First-principles data

Task: estimate the r2SCAN+rVV10 result for Re-site Sn in ReSTe (#216) (substitution level 1/16) (remark: doubtful: the moment doesn't fit the electron count, so bands are partly filled on this k-mesh).
Answer: net spin moment of the cell 1.75 μB and largest spin moment on one atom 0.441 μB

Q: What does N12 give for a neutral S vacancy (next to 3 Ti) in HfTiS4 (P21/m) (36-atom cell) (remark: doubtful: the moment doesn't fit the electron count, so bands are partly filled on this k-mesh)?
A: The net spin moment of the cell is 0.832 μB and the largest spin moment on one atom is 0.408 μB.

Task: estimate the mBEEF result for a neutral Nb interstitial in Mg2Nb2O7 (P-1) (44-atom cell).
Answer: net spin moment of the cell 1 μB and largest spin moment on one atom 0.639 μB

Task: estimate the r2SCAN result for Ru substituting for Hf in 1T-HfSe2 (P-3m1) (25% Ru).
Answer: net spin moment of the cell 1.905 μB and largest spin moment on one atom 1.158 μB

Task: estimate the LDA result for B substituting for C in BaZnCO3F2 (P63/m) (25% B).
Answer: net spin moment of the cell 0.995 μB and largest spin moment on one atom 0.162 μB

Q: What does PBEsol give for Ir substituting for I in KIO2F2 (Pca21) (1 in 4) (remark: doubtful: the moment doesn't fit the electron count, so bands are partly filled on this k-mesh)?
A: The net spin moment of the cell is 0.667 μB and the largest spin moment on one atom is 0.260 μB.

Task: estimate the r2SCAN+D3(BJ) result for V_Se[0] in a sheet of Hf₃S₂SeTe₃ (36-atom cell) (remark: doubtful).
Answer: net spin moment of the cell 0.500 μB and largest spin moment on one atom 0.031 μB

Q: What does r2SCAN give for Rh substituting for Ni (site 1 of 2) in Mg2Ni3O8 (C2/m) (1 in 6)?
A: The net spin moment of the cell is 1 μB and the largest spin moment on one atom is 0.590 μB.

Q: What does r2SCAN+rVV10 give for Pd_Nb in NbAlSr₂O₆ (Fm3̄m) (1 in 4) (remark: doubtful: the moment doesn't fit the electron count, so bands are partly filled on this k-mesh)?
A: The net spin moment of the cell is 0.863 μB and the largest spin moment on one atom is 0.131 μB.

Task: estimate the r2SCAN result for Yb substituting for Si (site 1 of 2) in keatite (SiO2) (P43212) (1 in 12).
Answer: net spin moment of the cell 2 μB and largest spin moment on one atom 1.128 μB

Task: estimate the PBEsol+U+SOC result for a neutral S interstitial in Li2US3 (C2/m) (36-atom cell) (remark: doubtful: the moment doesn't fit the electron count, so bands are partly filled on this k-mesh).
Answer: net spin moment of the cell 7.769 μB, largest spin moment on one atom 1.485 μB and largest orbital moment on one atom, in size 3.355 μB

Task: estimate the vdW-DF-cx result for Bi_Pb in PbCuYS₃ (Pnma) (1 in 8).
Answer: net spin moment of the cell 0.994 μB and largest spin moment on one atom 0.403 μB

Task: estimate the r2SCAN+D3(BJ) result for Bi_Te (site 1 of 4) in Al₃InTe₄ (P6₃mc) (1 in 24) (remark: doubtful: the moment doesn't fit the electron count, so bands are partly filled on this k-mesh).
Answer: net spin moment of the cell 0.556 μB and largest spin moment on one atom 0.085 μB

Task: estimate the HSE12s result for V_Sn[0] (site 1 of 2) in Sn₄CrSe₈ (R3̄m) (26-atom cell).
Answer: net spin moment of the cell 6 μB and largest spin moment on one atom 3.131 μB

Task: estimate the PBEsol result for Er_Sc in AlScO₃ perovskite (Pnma) (1 in 8).
Answer: net spin moment of the cell 3 μB and largest spin moment on one atom 2.868 μB

Q: What does WC give for S_I in MgH₄O₂I₂ (C2/m) (1 in 6)?
A: The net spin moment of the cell is 1 μB and the largest spin moment on one atom is 0.441 μB.